Compound  Symmetry  System  Method  Remark  Result  measured
W2SeTe3  P2/m, #10  2D sheet, 4-layer stack  r2SCAN+rVV10  -  cleaving energy 0.40 J/m²  -
(10-10) HfN surface  P63/mmc, #194  slab thickness = 8.1 Å  r2SCAN  -  vacuum work function 3.93 eV  HfN (Fm-3m): work function = 3.7 eV
TaAu2Cu  -  (110)-cut slab, around 8 Å in thickness  TM  -  calculated bandgap 0.00 eV  -
Na3LuCl6  R-3  -  BLYP+D3  doubtful: it includes the strain energy of another functional's geometry  formation energy from the elements -2.35 eV/atom  -